DFT (PBEsol) predicts that ZrOsSn in P-62m has a density of states within about 0.2 eV of the Fermi level of 0.440 states/eV per atom, a shear modulus (Hill average) of 65.39 GPa, a Young's modulus (Hill average) of 173.3 GPa, an elastic constant C11 of 292.4 GPa, an elastic constant C12 of 127.9 GPa and an elastic constant C13 of 133.3 GPa.
DFT (PBEsol) predicts that CdZn3Se2Te2 in #6 (biaxial ε∥ = -2.4%, (010) plane) has an energy relative to the unstrained cell of 9.282 meV/atom and a mean in-plane stress, positive in tension of -2.344 GPa.
r2SCAN+D3(BJ) gives Cu2Bi2O2SSe in #99 (uniaxially strained by -1.2% along [001]) a volume of 16.3 Å³/atom.
hybrid DFT (HSE06) gives SrCaAlTaO6 in #216 a calculated band gap of 5.17 eV.